First-principles data

formula, symmetry, case, theory, remark, result
tetragonal NiIn2, I4/mcm, -, WC, -, DOS within ~0.4 eV of E_F 0.478 states/eV per atom
FeCo2Ni2Pt, Cm, 2 + 2 superlattice, GGA-PBEsol, -, D_calc 11.82 g/cc; average nearest-neighbor distance 2.472 angstrom; length of lattice vector a 10.68 angstrom; unit-cell edge length b 3.574 angstrom; c 7.154 angstrom; β angle of the conventional unit cell 90.00 degrees
Lu3PbC, Pm-3m, -, r²SCAN, -, V/N 21.6 Å³/atom
tetragonal La2Pt2CuAuZn4, P-4m2, 1:1 superlattice, PET-OMAD-S (machine-learned potential), doubtful: it relaxed to a cell whose proportions differ from the given one's by over 8%, enthalpy of formation -0.58 eV/atom
Ir3NiAu, P2/m, 1 + 1 superlattice, r²SCAN, -, V/N 14.3 Å³/atom
SiP, -, "sheet, two layers, parallel, P over P", LDA, -, CBM depth below vacuum 4.76 eV
Mg2SiAl2, P2/m, -, PET-OMAD-S (machine-learned potential), -, enthalpy of formation 0.05 eV/atom
cubic LiNbFePb, F-43m, -, RPA@r2SCAN, -, enthalpy of formation 0.01 eV/atom